Relaxed structures from a DFT study of these cases:
- the O-O pair (O off-centre on a vacant Ni site) in NiSi (Pnma); MnP type structure, 96-site supercell
- O off-centre on a vacant Ni site in NiSi (Pnma); MnP type structure, 96-site supercell

They can include metastable forms, forms that only their symmetry keeps from distorting, and reference structures, such as a clean host or a free molecule. Many lattices were held, and may come from another functional. Learned potentials proposed many of the starting structures, and made any amorphous part.

A supercell with O in place of Ni and O in place of Ni (46 Ni, 2 O and 48 Si atoms), relaxed in r2SCAN:
96
Lattice="0 0 -11.1399 0 -10.0301 -5.5699 -10.2255 0 -5.5699" pbc="T T T"
Ni -10.191 -9.212 -21.217
Si -9.327 -9.215 -19.015
Si -9.327 -5.858 -19.028
Ni -7.719 -7.523 -18.44
Ni -5.161 -7.507 -17.77
Si -6.773 -5.824 -17.161
Si -6.78 -9.144 -17.137
Si -3.483 -7.477 -16.251
Si -8.585 -7.461 -16.219
Si -8.56 -3.998 -16.217
O -7.495 -2.508 -16.166
Si -8.56 -1.017 -16.217
Ni -10.182 -9.176 -15.651
Ni -5.063 -9.134 -15.688
Ni -10.191 -5.833 -15.647
Ni -5.089 -5.727 -15.637
Ni -2.507 -9.158 -14.986
Ni -7.634 -9.14 -14.976
Ni -2.506 -5.849 -14.964
Ni -7.654 -5.686 -14.993
O -5.541 -2.508 -14.614
Si -6.055 -7.458 -14.419
Si -0.903 -7.53 -14.384
Si -6.074 -4.166 -14.273
Si -6.074 -0.849 -14.273
Si -9.327 -9.187 -13.458
Si -4.195 -9.138 -13.516
Si -4.203 -5.849 -13.457
Si -9.202 -2.508 -13.535
Si -9.327 -5.83 -13.445
Si -4.145 -2.508 -13.375
Ni -7.719 -7.522 -12.87
Ni -2.586 -7.516 -12.868
Ni -2.6 -4.189 -12.882
Ni -2.6 -0.826 -12.882
Ni -7.742 -4.222 -12.799
Ni -7.742 -0.793 -12.799
Ni -5.161 -7.538 -12.2
Ni -0.041 -7.521 -12.185
Ni -5.16 -4.208 -12.151
Ni -0.003 -4.136 -12.177
Ni -5.16 -0.808 -12.151
Si -6.773 -9.222 -11.592
Si -1.644 -9.21 -11.592
Si -6.78 -5.901 -11.567
Si -1.625 -5.838 -11.606
Si -6.764 -2.508 -11.613
Si -1.674 -2.508 -11.603
Si -3.483 -7.569 -10.681
Si -3.468 -4.208 -10.659
Si -3.468 -0.807 -10.659
Si -8.585 -7.584 -10.649
Si -8.591 -4.196 -10.632
Si -8.591 -0.819 -10.632
Ni -5.089 -9.318 -10.067
Ni -10.182 -5.869 -10.081
Ni -5.063 -5.912 -10.118
Ni -10.18 -2.508 -10.074
Ni -5.065 -2.508 -10.08
Ni -0.046 -2.508 -10.053
Ni -7.654 -9.359 -9.423
Ni -2.506 -9.197 -9.394
Ni -7.634 -5.905 -9.406
Ni -2.507 -5.887 -9.416
Ni -7.606 -2.508 -9.411
Ni -2.537 -2.508 -9.406
Si -6.012 -4.235 -8.888
Si -6.012 -0.78 -8.888
Si -6.055 -7.588 -8.849
Si -0.903 -7.515 -8.814
Si -0.934 -4.182 -8.793
Si -0.934 -0.833 -8.793
Si -4.203 -9.197 -7.887
Si -4.195 -5.907 -7.946
Si -9.271 -2.508 -7.899
Si -4.193 -2.508 -7.863
Ni -7.7 -4.254 -7.388
Ni -7.7 -0.761 -7.388
Ni -2.586 -7.529 -7.298
Ni -2.615 -4.185 -7.301
Ni -2.615 -0.83 -7.301
Ni -5.146 -4.27 -6.69
Ni -5.146 -0.745 -6.69
Ni -0.041 -7.524 -6.615
Ni -0.042 -4.142 -6.61
Ni -0.042 -0.873 -6.61
Si -6.545 -2.508 -6.478
Si -1.625 -9.207 -6.036
Si -1.644 -5.835 -6.022
Si -1.661 -2.508 -6.023
Si -3.486 -4.153 -5.107
Si -3.486 -0.862 -5.107
Ni -2.491 -2.508 -3.836
Si -0.892 -4.184 -3.241
Si -0.892 -0.831 -3.241
Ni -0.003 -0.879 -1.037

A supercell with O in place of Ni and O in place of Ni (46 Ni, 2 O and 48 Si atoms), relaxed in r2SCAN:
96
Lattice="0 0 -11.1399 0 -10.0301 -5.5699 -10.2255 0 -5.5699" pbc="T T T"
Ni -10.181 -9.175 -21.238
Si -9.318 -5.856 -19.05
Si -9.288 -9.182 -19.034
Ni -7.693 -7.495 -18.461
Ni -5.159 -7.51 -17.77
Si -6.765 -9.175 -17.209
Si -6.711 -5.81 -17.192
Si -8.575 -7.494 -16.274
Si -8.602 -4.198 -16.281
Si -8.61 -0.824 -16.27
Si -3.496 -7.494 -16.24
Ni -10.154 -9.178 -15.659
Ni -5.086 -9.141 -15.699
Ni -10.188 -5.85 -15.658
Ni -5.073 -5.729 -15.642
Ni -2.539 -9.178 -14.96
Ni -7.625 -9.134 -14.981
Ni -7.632 -5.861 -14.991
Ni -2.522 -5.858 -14.968
Ni -7.785 -2.518 -15.019
O -5.149 -2.545 -14.517
Si -6.066 -0.998 -14.51
Si -5.996 -7.503 -14.399
Si -0.917 -7.526 -14.382
Si -6.06 -4.078 -14.429
Si -9.332 -9.176 -13.461
Si -4.23 -5.87 -13.451
Si -9.308 -5.847 -13.467
Si -4.165 -9.295 -13.421
Si -9.343 -2.531 -13.437
Si -4.007 -2.513 -13.209
Ni -7.703 -7.516 -12.882
Ni -2.594 -7.513 -12.859
Ni -7.686 -4.196 -12.89
Ni -2.6 -4.24 -12.868
Ni -7.68 -0.859 -12.893
Ni -2.59 -0.788 -12.87
Ni -5.152 -7.644 -12.208
Ni -0.037 -7.523 -12.192
Ni -5.139 -4.232 -12.151
Ni -0.071 -4.195 -12.191
Ni -10.22 -0.826 -12.197
Ni -5.15 -0.799 -12.166
Si -6.769 -9.248 -11.591
Si -1.624 -9.175 -11.569
Si -6.729 -5.879 -11.609
Si -1.651 -5.879 -11.575
Si -6.741 -2.532 -11.63
Si -1.654 -2.513 -11.601
Si -3.514 -7.564 -10.657
Si -8.56 -7.525 -10.693
Si -8.573 -4.214 -10.697
Si -8.571 -0.831 -10.678
Si -3.461 -4.199 -10.641
Si -3.485 -0.811 -10.65
Ni -5.071 -9.331 -10.07
Ni -10.182 -5.868 -10.098
Ni -5.067 -5.863 -10.08
Ni -10.136 -2.514 -10.079
Ni -5.075 -2.544 -10.114
Ni -0.006 -2.517 -10.083
Ni -7.627 -9.179 -9.409
Ni -2.501 -9.168 -9.382
Ni -7.611 -5.863 -9.414
Ni -2.533 -5.879 -9.389
Ni -7.635 -2.555 -9.409
Ni -2.546 -2.485 -9.387
Si -6.218 -0.831 -9.071
Si -5.997 -7.556 -8.843
Si -0.907 -7.518 -8.799
Si -6.001 -4.168 -8.81
Si -0.937 -4.191 -8.816
Si -0.883 -0.813 -8.843
Si -4.224 -9.206 -7.9
Si -4.228 -5.818 -7.867
Si -9.329 -2.525 -7.874
Si -4.159 -2.346 -7.77
O -5.077 -0.798 -7.763
Ni -2.615 -7.511 -7.296
Ni -7.724 -4.206 -7.328
Ni -2.598 -4.195 -7.301
Ni -7.82 -0.841 -7.3
Ni -2.44 -0.826 -7.26
Ni -0.044 -7.505 -6.612
Ni -0.044 -4.198 -6.612
Ni -5.154 -4.043 -6.64
Si -1.652 -9.16 -6.013
Si -1.666 -5.848 -6.017
Si -6.782 -2.519 -5.987
Si -1.615 -2.519 -6.009
Si -3.443 -0.824 -5.152
Si -3.457 -4.126 -5.119
Ni -2.405 -2.503 -3.84
Si -0.897 -0.818 -3.265
Si -0.893 -4.197 -3.248
Ni -0.09 -0.829 -1.061

A supercell with O in place of Ni and O in place of Ni (46 Ni, 2 O and 48 Si atoms), relaxed in r2SCAN:
96
Lattice="0 0 -11.1399 0 -10.0301 -5.5699 -10.2255 0 -5.5699" pbc="T T T"
Ni -10.183 -9.19 -21.243
Si -9.291 -9.201 -19.04
Si -9.29 -5.855 -19.021
Ni -7.693 -7.507 -18.45
Ni -5.16 -7.551 -17.789
Si -6.761 -9.191 -17.198
Si -6.664 -5.823 -17.105
Si -8.603 -7.544 -16.29
Si -8.624 -4.179 -16.306
Si -3.461 -7.467 -16.249
Ni -10.183 -9.198 -15.673
Ni -10.224 -5.866 -15.656
Ni -10.224 -2.492 -15.656
Ni -5.097 -9.015 -15.649
Ni -7.636 -9.187 -14.996
Ni -2.515 -9.175 -14.968
Ni -7.803 -5.864 -15.034
Ni -2.409 -5.839 -14.984
Ni -7.803 -2.494 -15.034
Si -6.069 -7.289 -14.496
O -5.173 -5.581 -14.535
Si -6.237 -4.179 -14.504
O -5.173 -2.777 -14.535
Si -6.069 -1.069 -14.496
Si -0.89 -7.526 -14.387
Si -9.291 -9.188 -13.47
Si -4.228 -9.157 -13.493
Si -9.368 -5.853 -13.441
Si -9.368 -2.505 -13.441
Si -4.049 -5.795 -13.239
Si -4.049 -2.564 -13.239
Ni -7.68 -7.478 -12.895
Ni -2.611 -7.544 -12.884
Ni -7.701 -4.179 -12.862
Ni -2.559 -4.179 -12.858
Ni -7.68 -0.88 -12.895
Ni -2.611 -0.815 -12.884
Ni -5.152 -7.534 -12.2
Ni -0.056 -7.541 -12.204
Ni -0.07 -4.179 -12.206
Ni -5.152 -0.825 -12.2
Ni -5.13 -4.179 -11.978
Si -6.761 -9.198 -11.629
Si -1.666 -9.203 -11.583
Si -1.641 -5.879 -11.592
Si -6.734 -5.842 -11.59
Si -6.734 -2.516 -11.59
Si -1.641 -2.479 -11.592
Si -3.513 -7.58 -10.65
Si -8.571 -7.527 -10.694
Si -8.581 -4.179 -10.658
Si -8.571 -0.831 -10.694
Si -3.513 -0.778 -10.65
Si -3.432 -4.179 -10.583
Ni -5.097 -9.374 -10.079
Ni -10.15 -5.865 -10.096
Ni -10.15 -2.493 -10.096
Ni -5.065 -5.894 -10.049
Ni -5.065 -2.464 -10.049
Ni -7.636 -9.201 -9.427
Ni -2.515 -9.213 -9.398
Ni -7.615 -5.872 -9.412
Ni -2.52 -5.902 -9.396
Ni -7.615 -2.486 -9.412
Ni -2.52 -2.457 -9.396
Si -6.015 -7.594 -8.85
Si -6.015 -0.765 -8.85
Si -0.92 -7.553 -8.809
Si -6.014 -4.179 -8.841
Si -0.937 -4.179 -8.838
Si -0.92 -0.805 -8.809
Si -4.228 -9.231 -7.923
Si -4.213 -5.879 -7.874
Si -9.29 -2.504 -7.881
Si -4.213 -2.479 -7.874
Ni -2.614 -7.542 -7.303
Ni -7.691 -4.179 -7.318
Ni -2.611 -4.179 -7.345
Ni -7.693 -0.851 -7.31
Ni -2.614 -0.816 -7.303
Ni -0.047 -7.538 -6.62
Ni -5.145 -4.179 -6.644
Ni -0.041 -4.179 -6.618
Ni -5.16 -0.808 -6.649
Ni -0.047 -0.821 -6.62
Si -1.666 -9.185 -6.013
Si -1.645 -5.853 -6.037
Si -6.664 -2.535 -5.965
Si -1.645 -2.506 -6.037
Si -3.41 -4.179 -5.177
Si -8.603 -0.815 -5.15
Si -3.461 -0.891 -5.11
Ni -2.409 -2.52 -3.844
Si -0.848 -4.179 -3.256
Si -0.89 -0.832 -3.247
Ni -0.056 -0.818 -1.064

A supercell with O in place of Ni and O in place of Ni (46 Ni, 2 O and 48 Si atoms), relaxed in r2SCAN:
96
Lattice="0 0 -11.1399 0 -10.0301 -5.5699 -10.2255 0 -5.5699" pbc="T T T"
Ni -10.166 -9.182 -21.221
Si -9.32 -9.201 -19.034
Si -9.306 -5.855 -19.04
Ni -7.702 -7.54 -18.457
Ni -5.149 -7.612 -17.771
Si -6.774 -9.23 -17.17
Si -6.726 -5.862 -17.198
Si -8.562 -7.518 -16.267
Si -8.607 -4.204 -16.292
Si -8.605 -0.835 -16.26
Si -3.5 -7.512 -16.222
Ni -10.167 -9.177 -15.677
Ni -5.075 -9.178 -15.652
Ni -10.195 -5.861 -15.664
Ni -5.077 -5.762 -15.649
Ni -7.607 -9.174 -14.978
Ni -2.53 -9.182 -14.966
Ni -7.641 -5.837 -14.995
Ni -2.523 -5.833 -14.963
Ni -7.803 -2.543 -15.02
Si -6.132 -1.052 -14.674
O -5.178 -2.606 -14.535
Si -6.012 -7.475 -14.404
Si -0.92 -7.518 -14.379
Si -6.053 -4.115 -14.405
Si -9.281 -9.17 -13.466
Si -4.215 -9.172 -13.466
Si -9.32 -5.837 -13.469
Si -4.232 -5.777 -13.445
Si -9.388 -2.522 -13.439
O -5.047 -0.737 -13.315
Si -4.093 -2.292 -13.176
Ni -7.698 -7.474 -12.881
Ni -2.616 -7.493 -12.877
Ni -7.707 -4.174 -12.878
Ni -2.614 -4.164 -12.871
Ni -7.796 -0.876 -12.876
Ni -2.422 -0.8 -12.83
Ni -5.161 -7.501 -12.205
Ni -0.043 -7.519 -12.192
Ni -0.059 -4.192 -12.199
Ni -5.142 -4.098 -12.13
Si -6.767 -9.184 -11.639
Si -1.655 -9.177 -11.605
Si -1.657 -5.851 -11.602
Si -6.731 -5.821 -11.596
Si -6.778 -2.499 -11.58
Si -1.621 -2.509 -11.59
Si -3.494 -7.553 -10.684
Si -8.568 -7.522 -10.678
Si -8.571 -4.196 -10.675
Si -8.57 -0.832 -10.689
Si -3.53 -0.82 -10.731
Si -3.458 -4.189 -10.641
Ni -5.083 -9.276 -10.15
Ni -10.183 -5.855 -10.087
Ni -5.064 -5.872 -10.074
Ni -10.148 -2.514 -10.089
Ni -5.062 -2.518 -10.063
Ni 0.001 -2.52 -10.073
Ni -7.611 -9.209 -9.409
Ni -2.518 -9.2 -9.402
Ni -7.61 -5.881 -9.403
Ni -2.528 -5.9 -9.399
Ni -7.617 -2.518 -9.403
Ni -2.525 -2.493 -9.403
Si -5.994 -7.596 -8.834
Si -0.905 -7.537 -8.811
Si -6.011 -4.202 -8.814
Si -0.944 -4.203 -8.813
Si -6.023 -0.834 -8.849
Si -0.94 -0.818 -8.832
Si -4.173 -9.258 -7.875
Si -4.213 -5.898 -7.875
Si -9.285 -2.526 -7.877
Si -4.202 -2.509 -7.86
Ni -2.584 -7.536 -7.285
Ni -7.696 -4.191 -7.313
Ni -2.618 -4.199 -7.302
Ni -7.701 -0.85 -7.306
Ni -2.609 -0.826 -7.307
Ni -0.031 -7.512 -6.616
Ni -5.15 -4.195 -6.628
Ni -0.059 -4.196 -6.603
Ni -5.163 -0.826 -6.646
Ni -0.077 -0.83 -6.621
Si -1.619 -9.17 -5.988
Si -1.663 -5.856 -6.013
Si -6.695 -2.524 -5.979
Si -1.655 -2.511 -6.021
Si -3.452 -4.143 -5.11
Si -3.447 -0.845 -5.13
Ni -2.43 -2.467 -3.833
Si -0.838 -0.821 -3.271
Si -0.905 -4.172 -3.246
Ni -0.001 -0.824 -1.067

A supercell with O in place of Ni and O in place of Ni (46 Ni, 2 O and 48 Si atoms), relaxed in r2SCAN:
96
Lattice="0 0 -11.1399 0 -10.0301 -5.5699 -10.2255 0 -5.5699" pbc="T T T"
Ni -10.22 -9.152 -21.227
Si -9.349 -9.217 -19.025
Si -9.31 -5.864 -19.036
Ni -7.72 -7.563 -18.445
Ni -5.159 -7.517 -17.762
Si -6.778 -5.866 -17.188
Si -6.766 -9.157 -17.108
Si -8.563 -4.139 -16.256
Si -8.602 -7.526 -16.238
Si -3.507 -7.472 -16.231
Si -8.716 -0.827 -16.201
O -7.168 -3.058 -15.879
Ni -10.187 -5.847 -15.652
Ni -10.187 -2.529 -15.667
Ni -10.184 -9.193 -15.648
Ni -5.067 -9.157 -15.643
Ni -5.121 -5.683 -15.624
Ni -2.518 -9.153 -14.974
Ni -7.667 -5.855 -14.987
Ni -2.528 -5.842 -14.962
Ni -7.635 -9.174 -14.937
Si -6.276 -3.946 -14.59
O -5.416 -2.386 -14.534
Si -6.028 -7.465 -14.399
Si -0.927 -7.498 -14.373
Si -6.042 -0.755 -14.248
Si -9.158 -2.511 -13.573
Si -4.201 -9.161 -13.48
Si -4.244 -5.817 -13.468
Si -9.311 -9.206 -13.426
Si -9.31 -5.829 -13.441
Si -4.115 -2.504 -13.32
Ni -7.713 -7.521 -12.864
Ni -2.603 -7.509 -12.865
Ni -7.689 -4.204 -12.864
Ni -2.619 -4.2 -12.886
Ni -2.608 -0.826 -12.879
Ni -7.729 -0.774 -12.802
Ni -5.153 -7.526 -12.192
Ni -0.048 -7.523 -12.19
Ni -0.019 -4.164 -12.192
Ni -5.151 -4.194 -12.144
Ni -5.148 -0.78 -12.11
Si -6.752 -9.214 -11.594
Si -1.633 -9.217 -11.608
Si -6.757 -5.871 -11.595
Si -1.635 -5.845 -11.605
Si -6.747 -2.505 -11.622
Si -1.663 -2.524 -11.602
Si -8.573 -7.558 -10.669
Si -3.469 -7.556 -10.679
Si -8.571 -4.196 -10.673
Si -3.48 -4.203 -10.654
Si -8.593 -0.827 -10.642
Si -3.453 -0.812 -10.638
Ni -5.066 -9.281 -10.076
Ni -10.177 -5.863 -10.088
Ni -5.066 -5.912 -10.106
Ni -10.169 -2.522 -10.085
Ni -5.07 -2.489 -10.064
Ni -7.649 -9.3 -9.406
Ni -2.496 -9.198 -9.403
Ni -7.626 -5.888 -9.415
Ni -2.493 -5.88 -9.416
Ni -7.619 -2.513 -9.415
Ni -2.512 -2.513 -9.407
Si -6.009 -4.22 -8.887
Si -6.047 -7.574 -8.842
Si -0.896 -7.522 -8.806
Si -0.91 -4.179 -8.805
Si -6.035 -0.809 -8.821
Si -0.915 -0.839 -8.833
Si -4.181 -5.923 -7.952
Si -4.187 -9.194 -7.887
Si -9.296 -2.517 -7.896
Si -4.193 -2.519 -7.86
Ni -7.699 -4.223 -7.376
Ni -2.586 -7.524 -7.295
Ni -2.598 -4.186 -7.309
Ni -2.598 -0.842 -7.311
Ni -7.705 -0.879 -7.245
Ni -5.119 -4.299 -6.712
Ni -0.048 -7.511 -6.615
Ni -0.024 -4.134 -6.629
Ni -0.029 -0.897 -6.641
Ni -5.149 -0.784 -6.642
Si -6.515 -2.58 -6.293
Si -1.656 -9.188 -6.028
Si -1.647 -5.829 -6.018
Si -1.651 -2.516 -6.028
Si -3.488 -4.146 -5.109
Si -3.464 -0.863 -5.115
Ni -2.466 -2.509 -3.84
Si -0.897 -0.841 -3.253
Si -0.898 -4.193 -3.241
Ni -0.072 -0.853 -1.062
